1. Ta4Cr3 (space group P6/mmm): LDA calculated band gap 0.0 eV
2. BaAg2SnS2Se2 (space group C2), +2% (001) biaxial strain: LAK calculated band gap 1.0 eV